First-principles data

adsorbate-free Ir(111), surface Ir atom (bonded to 9 Ir, and to Cl of the adsorbate; 0.1 Å above the adsorbate-free surface's top heavy atom; one of 2 alike) beside intact adsorbed WCl5, coverage 0.98 × 10¹⁴ cm⁻² by RPBE ΔSCF on r2SCAN+rVV10 geometries (remark: its lab check passed, but had no case like this) -> Ir 4f7/2 binding energy (referenced to the Fermi level, calibrated to one measured line) 60.60 eV, Ir 4f7/2 BE shift from the substrate signal -0.20 eV